Crystal  Space group  Method  ε″ (interband, 0.5 eV)  ε″ (interband, 0.75 eV)  ε″ (interband, 1 eV)  ε″ (interband, 1.25 eV)  ε″ (interband, 1.5 eV)  ε″ (interband, 2 eV)
HfTiInC  P63mc, No. 186  r2SCAN  22  26  29  18  21  20